Computed values

Within r²SCAN, MnRuAl in Cmmm is found to have a net spin moment of 0.03 Bohr magnetons per atom.
zinc-blende CdS was studied in HSEsol, where its net spin moment equals 0.00 Bohr magnetons per atom.
Ba₂Pt in No. 166 (NSP calculation) was studied in HSE, where its ρ equals 5.63 g/cm^3.
Within r²SCAN, Sc₄C₃ in No. 220 is found to have a ρ of 3.84 g/cm^3 and an E_coh per atom of 6.21 eV per atom.